Simulation summary

Task: estimate the rev-vdW-DF2 result for MoTe₄W (P-6m2, no. 187) (-0.8% biaxial strain in the (0001) plane).
Answer: strain energy Es 1.632 meV atom⁻¹ and mean in-plane stress (negative in compression) -1.248 GPa

Task: estimate the PBE+D3 result for zinc-blende boron phosphide (F-43m, no. 216) (-1% uniaxial strain along [111]).
Answer: strain energy Es 1.459 meV atom⁻¹ and σ (uniaxial, tension positive) -3.965 GPa

Q: What does rigid-ion Morse (force field) give for MgO₂Zn (R-3m, no. 166) (-2.25% uniaxial strain along [0001], other dimensions held)?
A: The strain energy Es is 4.967 meV atom⁻¹ and the σ (uniaxial, tension positive) is -7.701 GPa.

Task: estimate the PBE result for Ca₂SeTe (R-3m, no. 166) (-3% biaxial strain in the (10-10) plane, other dimensions held).
Answer: strain energy Es 18.44 meV atom⁻¹ and mean in-plane stress (negative in compression) -3.509 GPa

Q: What does PET-OMat-S (machine-learned potential) give for CoFeMnNi (Pmm2, no. 25) (+0.8% biaxial strain in the (001) plane)?
A: The strain energy Es is 1.340 meV atom⁻¹ and the mean in-plane stress (negative in compression) is 2.555 GPa.

Q: What does PET-OMat-S (machine-learned potential) give for GeN₈Si₅ (Pm, no. 6) (+2% biaxial strain in the (001) plane)?
A: The strain energy Es is 11.19 meV atom⁻¹ and the mean in-plane stress (negative in compression) is 8.030 GPa.

Q: What does rev-vdW-DF2 give for MoNb₃Se₈ (Pmm2, no. 25) (-3% biaxial strain in the (010) plane) (remark: doubtful)?
A: The strain energy Es is 21.41 meV atom⁻¹.

Task: estimate the MACE-MPA-0+D3(BJ) (machine-learned potential) result for BaClF (P4/nmm, no. 129) (+0.75% biaxial strain in the (001) plane).
Answer: strain energy Es 0.483 meV atom⁻¹ and mean in-plane stress (negative in compression) 0.429 GPa

Task: estimate the MACE-MPA-0+D3(BJ) (machine-learned potential) result for BiMgSbSe₄ (C2/m, no. 12) (+1% uniaxial strain along [100]).
Answer: strain energy Es 0.353 meV atom⁻¹ and σ (uniaxial, tension positive) 0.431 GPa

Q: What does SevenNet-0 (machine-learned potential) give for P₄TlY₃Zn (P-43m, no. 215) (-1.6% uniaxial strain along [111])?
A: The strain energy Es is 0.262 meV atom⁻¹ and the σ (uniaxial, tension positive) is -0.155 GPa.

Q: What does PET-OMat-S (machine-learned potential) give for C₂N₃Nb₂W₃ (Pm, no. 6) (+3% biaxial strain in the (010) plane)?
A: The strain energy Es is 44.10 meV atom⁻¹ and the mean in-plane stress (negative in compression) is 20.61 GPa.

Q: What does RPBE give for CoCuN₄Sr₄ (C2/m, no. 12) (+1% biaxial strain in the (001) plane, other dimensions held)?
A: The strain energy Es is 1.838 meV atom⁻¹ and the mean in-plane stress (negative in compression) is 1.497 GPa.